Ba2Si5N8 in R3m
functional: r²SCAN
magnetic moment per atom: 0.00 μB per atom

LaPt2Al in Cmcm
functional: GGA-PBEsol
magnetic moment per atom: 0.00 μB per atom

AsI3 in R-3
functional: rev-vdW-DF2
magnetic moment per atom: 0.00 μB per atom

LiVMoO6 in Cm
functional: r2SCAN+U
magnetic moment per atom: 0.00 μB per atom